With HSE06+BSE, we obtain for F6GeLiRb (P312) (biaxially strained by +3% in the (11-20) plane, cell otherwise fixed) a median optical transition energy of 13.64 eV.

With PBEsol, we obtain for F6Fr2Pd (Fm-3m) a median optical transition energy of 10.22 eV.

Calculations on Y2Ga4ScAlN8 (Amm2) with r2SCAN yield a median optical transition energy of 6.449 eV.

With PBEsol, we obtain for Cd2InNaS4 (Pmm2) a median optical transition energy of 5.141 eV and a ΔE relative to the I-42m configuration of 49.14 meV/atom.

Calculations on alpha-PbO2-type SnO2 (Pbcn) with LAK yield a median optical transition energy of 10.20 eV.

With MS0, we obtain for NaO8ScW2 (P-3m1) (fixed NaAlW2O8 cell) a median optical transition energy of 8.269 eV.

With PBEsol, we obtain for O8Ta2W (P1) (fixed V2WO8 cell) a median optical transition energy of 6.260 eV.

Calculations on AlBCu2S4 (Aem2) with TASK yield a median optical transition energy of 7.124 eV.